Simulation summary

compound	case	functional	remark	anion-aligned VBM shift from the wurtzite film [eV]	conduction band minimum relative to that of the wurtzite film, aligned at the anions [eV]
GaN, layered hexagonal, buckling suppressed by constraint, Y dopant on 16.7% of cation sites	in-plane cell vectors of the wurtzite phase's (0001) plane scaled by 0% biaxial strain, one special quasi-random Ga₄₀Y₈N₄₈ cell	HSE06 on r2SCAN+rVV10 geometries	not checked against measurements	0.39	0.10
AlN, layered hexagonal, buckling suppressed by constraint, Sc dopant on 41.7% of cation sites	in-plane cell vectors of the wurtzite phase's (0001) plane scaled by 0% biaxial strain, one special quasi-random Al₂₈Sc₂₀N₄₈ cell	HSE06 on r2SCAN+rVV10 geometries	not checked against measurements	1.38	-0.76